Calculated properties

compound  space group  case  functional  remark  result
La<sub>2</sub>InO<sub>2</sub>  No. 139  biaxially strained by +1.6% in the (001) plane  DFT (r2SCAN)  doubtful: the average over energy may be far from the value at the Fermi level itself, and can even change the other way  density of electronic states g(E) within roughly 0.2 eV on either side of the Fermi level 0.978 states/eV per atom
V<sub>4</sub>W<sub>4</sub>Sn  No. 44  8 GPa  SCAN+rVV10  -  density of electronic states g(E) within roughly 0.2 eV on either side of the Fermi level 0.887 states/eV per atom
EuAgGa3  I4mm  -  PBEsol+SOC  not the ground state  density of electronic states g(E) within roughly 0.2 eV on either side of the Fermi level 1.113 states/eV per atom; maximum site-projected spin moment 6.472 μB; maximum absolute local orbital moment 0.423 μB
Ti<sub>3</sub>Si<sub>5</sub>Ge  No. 5  -  GAM  -  density of electronic states g(E) within roughly 0.2 eV on either side of the Fermi level 0.403 states/eV per atom
Rh<sub>4</sub>PdNi  No. 38  keeping the Co<sub>4</sub>PdNi lattice  DFT (PBEsol)  -  density of electronic states g(E) within roughly 0.2 eV on either side of the Fermi level 1.460 states/eV per atom
TaNbRu<sub>2</sub>Co<sub>2</sub>  No. 44  -  OFR2  -  density of electronic states g(E) within roughly 0.2 eV on either side of the Fermi level 1.360 states/eV per atom
V8Cr  I4/mmm  -  HSEsol  -  density of electronic states g(E) within roughly 0.2 eV on either side of the Fermi level 1.153 states/eV per atom
Ti3Ni2Zn  P4/mmm  +1.5% shear strain between [001] and [110]  DFT (r2SCAN)  -  density of electronic states g(E) within roughly 0.2 eV on either side of the Fermi level 1.251 states/eV per atom; E<sub>strain</sub> 0.541 meV atom⁻¹; τ 0.812 GPa
Ni<sub>8</sub>N  No. 225  +1.5% strain along the [001] axis, no transverse cell relaxation  LAK  -  density of electronic states g(E) within roughly 0.2 eV on either side of the Fermi level 0.987 states/eV per atom; near-E<sub>F</sub> spin polarization -74.61 %; maximum site-projected spin moment 0.855 μB
W<sub>2</sub>Co<sub>3</sub>Ag<sub>3</sub>  No. 38  2.5 GPa  MS1  -  density of electronic states g(E) within roughly 0.2 eV on either side of the Fermi level 0.950 states/eV per atom
Ti<sub>2</sub>ZrSe<sub>2</sub>Te<sub>4</sub>  No. 156  -  r2SCAN+rVV10  -  density of electronic states g(E) within roughly 0.2 eV on either side of the Fermi level 0.483 states/eV per atom
Sr<sub>6</sub>In<sub>2</sub>O  No. 225  under uniaxial strain of +1% in the [111] direction  hybrid DFT (HSE06)  -  density of electronic states g(E) within roughly 0.2 eV on either side of the Fermi level 1.009 states/eV per atom; E<sub>strain</sub> 0.542 meV atom⁻¹; longitudinal stress in uniaxial tension (+) or compression (−) 0.530 GPa
FeGeOS  P4/nmm  -  PBEsol+SOC  -  density of electronic states g(E) within roughly 0.2 eV on either side of the Fermi level 0.568 states/eV per atom; maximum site-projected spin moment 3.218 μB; maximum absolute local orbital moment 0.068 μB
Y<sub>2</sub>Pt<sub>4</sub>MgGa  No. 164  -  hybrid DFT (HSE06)  -  density of electronic states g(E) within roughly 0.2 eV on either side of the Fermi level 0.354 states/eV per atom
TiSnS<sub>2</sub>Se<sub>2</sub>  No. 12  biaxially strained by -0.8% in the (100) plane  rVV10  -  density of electronic states g(E) within roughly 0.2 eV on either side of the Fermi level 0.249 states/eV per atom; E<sub>strain</sub> 0.991 meV atom⁻¹; mean in-plane stress (negative in compression) -0.877 GPa
Ca5Au4Mg  P4/mmm  +2.4% uniaxial strain along [001]  r2SCAN+D3(BJ)  -  density of electronic states g(E) within roughly 0.2 eV on either side of the Fermi level 0.673 states/eV per atom